Simulation summary

compound, symmetry, functional, result
CaCoTeO5, C2/c, r2SCAN+U, valence-band separation Ev1 − Ev2 within the VBM spin channel 0.00 eV
C13H14N6O6, "P-1, no. 2", r2SCAN + spin-orbit coupling, band gap Eg including spin-orbit coupling (r2SCAN) 3.26 eV
LaHf4Se8, R-3m, r2SCAN+rVV10, shear modulus of elasticity 33.9 GPa; Young's modulus 84.0 GPa; ν 0.24; density ρ 7.27 g cm⁻³; incompressibility K 51.6 GPa; universal anisotropic index 1.2
MgPdGa5, P4/mmm, r2SCAN, average QTAIM atomic volume of Mg 5.9 Å³; average QTAIM atomic volume of Pd 20.1 Å³; average QTAIM atomic volume of Ga 19.4 Å³
Y4Ru3Pd, "P4/mmm, no. 123", r2SCAN, shear modulus of elasticity 45.6 GPa; Young's modulus 121 GPa; ν 0.32; density ρ 7.98 g cm⁻³; incompressibility K 114 GPa; universal anisotropic index 0.22
Ta3Al2C, "P4132, no. 213", r2SCAN, formation enthalpy -0.53 eV/atom
Mo2Zn9Ga3, P-3m1, r2SCAN, K0 114 GPa
CrRu, "Cmmm, no. 65", r2SCAN, C44 150 GPa; C55 116 GPa; C66 101 GPa
Ca2CrTiO6, "P21/c, no. 14", r2SCAN+U, magnetic moment 0.20 Bohr magnetons per atom
Zn2Mn(PO4)2, "P21/c, no. 14", r2SCAN+U, shear modulus of elasticity 29.9 GPa; Young's modulus 79.5 GPa; ν 0.33; density ρ 3.79 g cm⁻³; incompressibility K 71.8 GPa; universal anisotropic index 0.82
Hg5Te4S, R3m, r2SCAN+rVV10, C11 66.3 GPa; C12 35.9 GPa; C13 32.1 GPa; C33 71.5 GPa; C44 10.1 GPa; C14 -6.5 GPa
C12H11BrO2, "P21, no. 4", r2SCAN+rVV10, calculated minimum direct band gap 3.36 eV
Cu2InTe3, Cc, r2SCAN+rVV10, Cu 3d projected DOS at the Fermi level (states/eV per Cu atom) 0.34; In 5s projected DOS at the Fermi level (states/eV per In atom) 0.013; In 5p projected DOS at the Fermi level (states/eV per In atom) 0.066; Te 5s projected DOS at the Fermi level (states/eV per Te atom) 0.010; Te 5p projected DOS at the Fermi level (states/eV per Te atom) 0.51
HfPt5P, "P4/mmm, no. 123", r2SCAN, L* 78; CIE 1976 a* coordinate 2; CIELAB b* -3; C* value in CIELAB color space 3
MgCr2HfS6, R3, r2SCAN, volume per atom 18.9 Å3/atom
LaMg9Zn3, C2/m, r2SCAN, density of states at the Fermi level 0.33 per eV per atom